Calculated properties

crystal	symmetry	case	method	remark	average electron effective mass [m₀]
BeMg4S5	R3m	-	GGA-PBEsol	doubtful	0.26
BaLa2O4	Cmcm	+0.75% [100] uniaxial strain	GGA-PBEsol	-	0.76
BaMgAg2V2O8	P-3	-	r²SCAN	-	3.55
TlC4O2F2	P-1	-	GGA-PBEsol	-	1.41